DFT results

According to LAK on r2SCAN geometries, Zr-doped InAs (F-43m, 5.6×10²⁰ cm⁻³, 3.12% of In sites substituted) (periodic array of neutral dopants, at the undoped r2SCAN+rVV10 lattice, site symmetry 222, no spin-orbit coupling) (remark: not checked against measurements; another form is close in energy, and other methods may prefer it; dopant states pin the Fermi level, so the carrier count is an estimate) has an rms electron–impurity matrix element times supercell volume at momentum transfer 0.90 Å⁻¹, 1.27 eV from the band edge of 120 eV Å³.
According to LAK on r2SCAN+rVV10 geometries, 2H-MoTe2 (space group P63/mmc) with O replacing 2.08% of the Te atoms (5.4×10²⁰ cm⁻³) (layered bulk, neutral dopants in a periodic supercell, undoped r2SCAN+rVV10 lattice parameters, without SOC) (remark: not checked against measurements) has an rms electron–impurity matrix element times supercell volume at momentum transfer 0.59 Å⁻¹, 0.02 eV from the band edge of 32 eV Å³.
According to LAK on r2SCAN geometries, Ia-3 In2O3 with 4.8×10²⁰ Zr atoms/cm³ occupying 1.56% of the In positions (neutral impurity under periodic boundary conditions, site surrounded by 6 O, site-symmetry group 2, cell held at the undoped r2SCAN lattice, without spin-orbit coupling) (remark: not checked against measurements; another form is close in energy, and other methods may prefer it) has an rms electron–impurity matrix element times supercell volume at momentum transfer 0.54 Å⁻¹, 0.99 eV from the band edge of 53 eV Å³.
According to r²SCAN, O-doped AlAs (F-43m, 3.4×10²⁰ cm⁻³, 1.56% of As sites substituted) (periodic doping, neutral charge state, lattice vectors held at pristine r2SCAN values, 3m symmetry at the dopant, SOC off) (remark: not checked against measurements) has an rms electron–impurity matrix element times supercell volume at momentum transfer 1.11 Å⁻¹, 0.00 eV from the band edge of 95 eV Å³.